Al<sub>5</sub>PAsSb<sub>3</sub> [Imm2], (100) facet, film thickness 8.4 Å by vdW-DF2 -> E<sub>vac</sub> − E<sub>VBM</sub> 4.87 eV
Zr<sub>5</sub>SnSb<sub>2</sub> [C2/c], point defect Zn<sub>Sn</sub>, sublattice concentration 1/4 by MACE-MPA-0 (machine-learned potential) -> substitution energy E<sub>sub</sub> 0.30 eV
Cu<sub>6</sub>Zn<sub>5</sub>Al [Cmmm] by DFT-PBEsol -> compression modulus 137 GPa
Mg3YPd4 [P4/mmm] by DFT-r2SCAN -> lattice parameter a 4.640 Å, length of lattice vector c 6.425 Å
Zn<sub>2</sub>Hg<sub>2</sub>TeSe<sub>3</sub> [Cm] by DFT-HSE06 -> theoretical bandgap 0.00 eV
Pt<sub>3</sub>Al [P4/mbm] by DFT-r2SCAN -> density of states within about 0.4 eV of the Fermi energy 0.509 states/eV per atom
Mg<sub>6</sub>S<sub>5</sub>Se [C2/m], (010) facet, film thickness 5.5 Å by DFT-PBEsol -> surface energy 1.20 J m-2
zinc blende GeC [F-43m] by DFT-PBEsol -> volume per atom 12.0 Å3/atom
Ta<sub>2</sub>CN [P3m1], (11-20) facet, film thickness 6.5 Å by DFT-r2SCAN -> density of states within about 0.2 eV of the Fermi energy 0.313 states/eV per atom
VPt<sub>3</sub> [P6<sub>3</sub>/mmc] by DFT-r2SCAN -> theoretical bandgap 0.00 eV
Ti<sub>3</sub>CoS<sub>6</sub> [R-3], (11-20) facet, film thickness 5.7 Å by DFT-HSE06 -> theoretical bandgap 0.00 eV; vs measured: bulk Co0.3333TiS2 (alloy): band gap = 0 eV (a metal, no gap)
Ba<sub>5</sub>SbP<sub>2</sub> [Fmmm], neutral point defect V<sub>Ba</sub> (4-fold site), periodic cell with 32 atoms by DFT-HSE06 -> density of states within about 0.4 eV of the Fermi energy 0.321 states/eV per atom
Hf<sub>2</sub>ZrSnSe<sub>8</sub> [P2/m] by r²SCAN+D3(BJ) -> lattice parameter a 6.576 Å, b lattice parameter 3.772 Å, length of lattice vector c 12.43 Å
Rh<sub>2</sub>In<sub>9</sub> [P2<sub>1</sub>/c], point defect Pt<sub>Rh</sub>, sublattice concentration 1/8 by DFT-r2SCAN -> substitution energy E<sub>sub</sub> 0.04 eV
Zr<sub>4</sub>RuAlC<sub>2</sub> [P-6m2], point defect Ge<sub>C</sub>, sublattice concentration 1/8 by AM05 (remark: doubtful: it includes the strain energy of another functional's geometry) -> substitution energy E<sub>sub</sub> 2.91 eV
CaAuZn2Ge [I4mm] by MGGAC -> density of states within about 0.4 eV of the Fermi energy 0.290 states/eV per atom
NbMo<sub>3</sub>Al<sub>4</sub> [I4mm] by DFT-PBEsol -> compression modulus 167 GPa
ZrAuGe<sub>2</sub> [P4/mmm], point defect Pd<sub>Au</sub>, sublattice concentration 1/8 by SG4 -> density of states within about 0.4 eV of the Fermi energy 0.454 states/eV per atom
UPt [R-3m], (11-20) facet, film thickness 8.5 Å by DFT (LDA) (remark: doubtful) -> surface energy 2.02 J m-2
Co<sub>3</sub>Ni<sub>4</sub> [I4/mmm] by DFT-PBEsol -> density of states within about 0.4 eV of the Fermi energy 1.166 states/eV per atom, spin polarization near E<sub>F</sub> -62.13 %, maximum site-projected spin moment 1.715 Bohr magnetons
B2 CoAl [Pm-3m], Ni substituting for Co, 1 in 16 by DFT-PBEsol -> substitution energy E<sub>sub</sub> 0.08 eV
Fe<sub>2</sub>CoNiGe<sub>8</sub> [Immm] by optB88-vdW -> density of states within about 0.4 eV of the Fermi energy 0.382 states/eV per atom, spin polarization near E<sub>F</sub> 24.56 %, maximum site-projected spin moment 0.660 Bohr magnetons
antiperovskite Ca3TlN by DFT-r2SCAN -> lattice parameter a 4.915 Å
ordered GaSe<sub>0.375</sub>S<sub>0.625</sub> [P1], neutral point defect V<sub>Se</sub> (site 1 of 3), periodic cell with 32 atoms by HSE06+D3(BJ) -> theoretical widest band gap in the vicinity of the Fermi level 0.976 eV, theoretical occupied-unoccupied gap 0.976 eV
MoReSe4 [Pmmn], sheet, 2 layers by DFT (LDA) -> density of states within about 0.2 eV of the Fermi energy 0.489 states/eV per atom
Sr<sub>2</sub>AgBi [Fm-3m], (110) facet, film thickness 5.6 Å by HSE12s -> EA 2.79 eV
AgAlTe<sub>2</sub> [P2<sub>1</sub>/c] by DFT-HSE06 -> ρ<sub>calc</sub> 5.326 g/cm³, mean nearest-neighbor separation 2.672 Å, lattice parameter a 8.395 Å, b lattice parameter 8.399 Å, length of lattice vector c 7.565 Å, angle between the a and c axes of the conventional cell 114.2 deg
Zr<sub>2</sub>Ru<sub>3</sub>PdSi<sub>3</sub> [Amm2] by r²SCAN-L (remark: doubtful: it includes the strain energy of another functional's geometry) -> enthalpy of formation -0.70 eV/atom
Na<sub>2</sub>Li<sub>2</sub>MgZnTe<sub>4</sub> [Cm] by PET-MAD-S 1.6+D3(BJ) (machine-learned potential) -> G<sub>H</sub> 17.18 GPa, VRH Young's modulus 42.84 GPa, highest Γ-point phonon frequency of the simulation cell 381.8 cm⁻¹, enthalpy of mixing ΔH<sub>mix</sub> from the P3m1 end members NaLiZnTe<sub>2</sub> and NaLiMgTe<sub>2</sub> 1.985 meV/atom, Hill-averaged Poisson ratio 0.247, aggregate compressional wave velocity V<sub>P</sub> 3.489 km/s
SnGeZrF<sub>8</sub> [Cm] by DFT-HSE06 (remark: doubtful: it includes the strain energy of another functional's geometry) -> enthalpy of formation -2.97 eV/atom
BaSrCrO<sub>4</sub> [P2<sub>1</sub>/m], (010) facet, film thickness 5.8 Å by DFT-HSE06 -> maximum site-projected spin moment 1.604 Bohr magnetons
ordered In<sub>0.8</sub>Al<sub>0.2</sub>N [Cm] by DFT-HSE06 -> theoretical widest band gap in the vicinity of the Fermi level 1.113 eV, theoretical occupied-unoccupied gap 1.113 eV